GeSi [P3m1, No. 156], (112̄0)-oriented surface, 7.9 Å layer with hydrogen surface passivation / DFT-HSE06 / electron affinity χ 3.14 eV